First-principles data

With r²SCAN, we obtain for SnMgBi2SeS4 [P3m1, #156] a bulk modulus of 29 GPa.

With ensemble Monte Carlo (on r²SCAN's valleys corrected by HSE06), we obtain for In2MgGeP4 [I-4, #82] (bands: hse06, direction: fastest, kelvin: 300, field: 100, length: 50) an electron mobility along the field by Monte Carlo of 1300 cm²/(V s).

Calculations on Ge(SeO4)2 [P-3] with r²SCAN+D4 yield a formation energy of -0.86 eV per atom.

With HSE06, we obtain for PaBO4 [I4_1/amd, #141] a calculated least direct gap of 4.38 eV.

With r²SCAN+rVV10, we obtain for In5Te6 [R-3m, #166] a volume of 30.5 Å³ per atom.

With r²SCAN, we obtain for GeNBr [Pca2_1, #29] a net magnetic moment of 0.00 μB per atom.

With Boltzmann equation in PET-MAD, on a structure that the potential relaxed and DFT didn't, we obtain for Mg3Cd5S8 [P3m1] (temperature: 300) a mean lattice thermal conductivity at 300 K by the Boltzmann equation in a learned potential of 7.64 W/(m K), a lattice thermal conductivity in its best direction at 300 K by the Boltzmann equation in a learned potential of 9.87 W/(m K), a lattice thermal conductivity in its worst direction at 300 K by the Boltzmann equation in a learned potential of 3.16 W/(m K), a ratio of the best direction's lattice thermal conductivity to the worst's at 300 K by the Boltzmann equation in a learned potential of 3.12, a mean lattice thermal conductivity with one isotope of each element at 300 K by the Boltzmann equation in a learned potential of 7.97 W/(m K) and a mean width of the phonons, as a share of their frequency, at 300 K by the Boltzmann equation in a learned potential of 1.08 %.

With HSE06+D3, we obtain for K5TeSe2 [I4/m, #87] a formation energy of -1.22 eV per atom.